a Si dangling bond (backed by two N and one O) with As in place of the Si near the interface of SiO2 on Si3N4, 0.7 Å into the amorphous Si3N4 from interface 2 | HSE06 (remark: one site in one model; shallow levels aren't counted) | stable charge with the Fermi level at the VBM of amorphous Si3N4: 0.00 e | stable charge with the Fermi level at the CBM of amorphous Si3N4: -2 e